Simulation summary

HSE06 gives AlAg2F5 (Cmcm) a computed energy gap of 3.70 eV.